According to DFT-r2SCAN, rhombohedral Co7Mo3Nb3 (R3m) (+2% uniaxial strain along [0001]) has a near-Fermi-level density of states (DOS, window half-width ≈ 0.4 eV) of 1.159 states/eV per atom, an E_strain of 6.277 meV/atom and a σ (uniaxial, tension positive) of 7.655 GPa.
According to MACE-MPA-0 (machine-learned potential), tetragonal ordered Ga0.5Al0.5P (P-4m2) has an average volume per atom of 20.8 Å³/atom.
At the EAM (force field) level, trigonal CoCuPt (P3m1) (+1.6% biaxial strain in the (0001) plane, other dimensions held) shows an E_strain of 7.793 meV/atom and an avg. in-plane stress (+ = tension) of 6.082 GPa.
According to DFT-PBEsol, orthorhombic Co2NiSi3Ti3 (Amm2) (+3% uniaxial strain along [100], other dimensions held) has a near-Fermi-level density of states (DOS, window half-width ≈ 0.2 eV) of 0.745 states/eV per atom and a σ (uniaxial, tension positive) of 8.544 GPa.
According to DFT (LDA), tetragonal Al3AsSb2 (I-4m2) has an orientationally averaged effective hole mass (harmonic average) of 0.170 m_0.
At the SevenNet-l3i5 (machine-learned potential) level, orthorhombic KO6ScTi2 (Pmm2) (at 10 GPa) shows an average volume per atom of 11.7 Å³/atom.
At the DFT-PBE level, trigonal CIn2O (P3m1) shows an E_f of -0.08 eV/atom.
According to PET-MAD-S 1.6 (machine-learned potential), monoclinic S5Ta2 (C2/m) has an average volume per atom of 30.1 Å³/atom.